Calculated properties

1. tetragonal Nb$_2$CoC$_2$ (space group #139): r2SCAN energy above competing phases 22 meV/atom, states at Fermi level 0.27 per eV per atom